DFT results

[r²SCAN-D4/SMD//B3LYP-D4] aqueous cleavage of the Hf-O bond of Hf(OH)3-OTi(OH)3 (a cluster model of doped or mixed HfO2) by HF with H3O⁺, 3 further explicit waters, etchant at 1 mol/L, its parts already together, a path on which the metal first binds the new group (remark: this method missed its lab check; in ωB97M-V/SMD it lies below a neighboring minimum, so is no barrier from that side; includes the metal's uptake of water; the metal may hold too few waters; forms with a further bridge, which can be much lower, were left out): Gibbs energy ΔG at 25 °C of transition state 2 (2 hydrogen transfers) referenced to infinitely separated reactants = -89.2 kJ/mol
[r²SCAN + T-matrix and Boltzmann transport] ZnInGaO4 (indium gallium zinc oxide) (R3m), Zn-site Ca (Ca_Zn), ordered model, neutral, 1e20 defects/cm³ (remark: this method missed its lab check; the real, disordered material conducts heat much less well): mean phonon scattering rate at 0.5 THz due solely to defect-induced IFC changes = 0.028 ns⁻¹, mean phonon scattering rate at 1 THz due solely to defect-induced IFC changes = 0.40 ns⁻¹, mean phonon scattering rate at 1.5 THz due solely to defect-induced IFC changes = 3.2 ns⁻¹, mean phonon scattering rate at 2 THz due solely to defect-induced IFC changes = 10 ns⁻¹, mean phonon scattering rate at 3 THz due solely to defect-induced IFC changes = 47 ns⁻¹, mean phonon scattering rate at 4 THz due solely to defect-induced IFC changes = 17 ns⁻¹
[ωB97M-V//ωB97X-D3(BJ)] gaseous MoFCl5, name: pentachlorofluoromolybdenum (remark: not checked against measurements): vertical ionization energy = 11.27 eV, ionization energy (adiabatic) = 10.09 eV
[RPBE//rev-vdW-DF2] the reaction SiCl2OH* → SiCl2* + OH* on Si-terminated Mo3Si(110): ETS − EIS, with the adsorbed reactant as initial state = 0.66 eV